Calculated properties

Task: estimate the r2SCAN result for a-In-Ga-Sn-O with an In:Ga:Sn atomic ratio of 4:1:1 (remark: a learned potential made the glass; not checked against measurements).
Answer: mean O coordination number 3.47

Task: estimate the r2SCAN result for amorphous In-Ga-Zn oxide (In:Ga:Zn = 2:2:1) (remark: a learned potential made the glass).
Answer: mean O coordination number 3.41